crystal  system  functional  remark  gallium-69 contact hyperfine constant [MHz]  ⁶⁹Ga anisotropic hyperfine parameter b (A∥ = a + 2b) [MHz]
wurtzite gallium(III) nitride  Zn at the Ga position next to Al at the Ga position, charge 0, spin 1/2, about C1 symmetry, nucleus: Ga with 4 N at 1.93 to 1.96 Å, 1.95 Å from the atom with the most spin, the 3rd highest in isotropic coupling's size of 3 such  HSE06  the isotropic part lacks core polarization  -89.0  1.49